First-principles data

[r2SCAN] N1 Ti1 in No. 225, uniaxial strain ⊥ (110), zero transverse strain (remark: run without spin, though a magnetic state lies lower at the highest stress): distance between the Ti-N neighbours that the load stretches most (at 0% tensile strain) = 2.116 Å, distance between the Ti-N neighbours that the load stretches most (at 1.2% tensile strain) = 2.128 Å, distance between the Ti-N neighbours that the load stretches most (at 3% tensile strain) = 2.148 Å, distance between the Ti-N neighbours that the load stretches most (at 6% tensile strain) = 2.180 Å